* Cu2CdSnS4 in I-42m, fixed Cu2CdSnSe4 cell: GGA-PBEsol mean distance to the nearest neighbour 2.460 Å, mean distance from the S site to its 4 nearest neighbours 2.505 Å
* In7NP6 in Imm2, strained +3.6% in shear between [010] and [001]: GGA-PBEsol mean distance to the nearest neighbour 2.433 Å, shortest distance from In to its first shell of neighbours 2.184 Å, longest distance from In to its first shell of neighbours 2.589 Å
* Sn4SSe3 in P4/mmm, fixed Pb4SSe3 cell: r²SCAN mean distance to the nearest neighbour 3.026 Å, mean distance from the Sn site to its 6 nearest neighbours 3.065 Å
* MgAlCH in P4/mmm, under uniaxial strain of +1.5% in the [110] direction, other dimensions fixed: GGA-PBEsol mean distance to the nearest neighbour 2.137 Å, shortest distance from Al to its first shell of neighbours 2.137 Å, longest distance from Al to its first shell of neighbours 2.169 Å
* CdFe2O4 in I41/amd, +1.5% shear strain between [110] and [001]: r²SCAN mean distance to the nearest neighbour 2.048 Å, shortest distance from O to its first shell of neighbours 2.028 Å, longest distance from O to its first shell of neighbours 2.158 Å
* ScPb2TaO6 in Amm2, under uniaxial strain of +1% in the [001] direction, other dimensions fixed: GGA-PBEsol mean distance to the nearest neighbour 2.040 Å, shortest distance from Ta to its first shell of neighbours 1.888 Å, longest distance from Ta to its first shell of neighbours 1.960 Å
* GaSbO4 in P3121, fixed GaAsO4 cell: GGA-PBE mean distance to the nearest neighbour 1.859 Å, mean distance from the Sb site to its 4 nearest neighbours 1.899 Å
* CoTi in Pm-3m, fixed CoGa cell: GGA-PBE mean distance to the nearest neighbour 2.497 Å, mean distance from the Ti site to its 8 nearest neighbours 2.497 Å
* Sn2P in I41/amd, under biaxial strain of +2.25% in the (001) plane, other dimensions fixed: GGA-PBEsol mean distance to the nearest neighbour 2.746 Å, shortest distance from Sn to its first shell of neighbours 2.746 Å, longest distance from Sn to its first shell of neighbours 3.101 Å
* K2Ge2Se5 in P21/m, strained +2.25% in shear between [001] and [010]: GGA-PBE mean distance to the nearest neighbour 2.567 Å, shortest distance from Ge to its first shell of neighbours 2.302 Å, longest distance from Ge to its first shell of neighbours 2.425 Å
* Ge4SSe2Te in Pm, under biaxial strain of +1% in the (001) plane, other dimensions fixed: rev-vdW-DF2 mean distance to the nearest neighbour 2.561 Å, shortest distance from Ge to its first shell of neighbours 2.411 Å, longest distance from Ge to its first shell of neighbours 2.628 Å
* TiSiC2 in R3m, fixed ZrSiC2 cell: GGA-PBEsol mean distance to the nearest neighbour 2.015 Å, mean distance from the Ti site to its 4 nearest neighbours 2.096 Å